First-principles data

crystal, symmetry, system, functional, result
InBiO4, "Cmmm, no. 65", -0.75% (001) biaxial strain, r2SCAN, strain energy 1.101 meV/atom; average in-plane stress (tensile positive) -1.773 GPa
CaMgVI6, "P312, no. 149", +1% (0001) biaxial strain, MACE-MPA-0+D3(BJ) (machine-learned potential), strain energy 1.126 meV/atom; average in-plane stress (tensile positive) 0.492 GPa
cubic BAs, -, +3.6% [110]/[001] shear strain, r2SCAN, strain energy 8.730 meV/atom; τ 5.663 GPa
ordered Mg0.2Cd0.8Se, "R3m, no. 160", "+2.4% biaxial strain in (0001), no Poisson relaxation", r2SCAN, strain energy 11.43 meV/atom; average in-plane stress (tensile positive) 2.557 GPa
wurtzite BeO, P63mc, "+2% uniaxial strain along [11-20], other dimensions held", PBEsol, "strain energy 3.240 meV/atom; uniaxial stress (+ tensile, − compressive) 8.258 GPa"
Ga4CO4, "I-4, no. 82", +1.5% uniaxial strain parallel to [110], GFN1-xTB (tight binding), "strain energy 1.061 meV/atom; uniaxial stress (+ tensile, − compressive) 1.616 GPa"
GeSiC, "Imm2, no. 44", "under uniaxial strain of +3% in the [100] direction, other dimensions fixed", optB88-vdW, "strain energy 10.78 meV/atom; uniaxial stress (+ tensile, − compressive) 7.627 GPa"
ordered In0.5Al0.5N, "I-42d, no. 122", -1% uniaxial strain parallel to [001], AM05, "strain energy 0.499 meV/atom; uniaxial stress (+ tensile, − compressive) -1.161 GPa"
AlInSbBi, "Pmm2, no. 25", -1.6% (010) biaxial strain, r2SCAN, strain energy 4.895 meV/atom; average in-plane stress (tensile positive) -1.462 GPa
rutile GeO2, P42/mnm, +2.4% uniaxial strain along [110], PET-OMAD-S+D3(BJ) (machine-learned potential), "strain energy 6.760 meV/atom; uniaxial stress (+ tensile, − compressive) 9.402 GPa"
LiCuGa2Se4, "I-4, no. 82", "under uniaxial strain of +1.5% in the [110] direction, other dimensions fixed", vdW-DF, "strain energy 1.208 meV/atom; uniaxial stress (+ tensile, − compressive) 1.046 GPa"
CaBi2HfO6, R3, "-3.6% biaxial strain in the (0001) plane, other dimensions held", BEEF-vdW, strain energy 36.45 meV/atom; average in-plane stress (tensile positive) -11.37 GPa